Computed values

Calculations on a tin-on-scandium substitution (Sn$_{Sc}$) (next to 2 Se and 4 Te) in Ge$_{2}$Sc$_{2}$SeTe$_{4}$ [Cm] (1 in 8) with DFT-PBEsol yield a calculated maximum gap around the Fermi energy of 0.530 eV and a calculated energy gap between occupied and unoccupied states of 0.000 eV.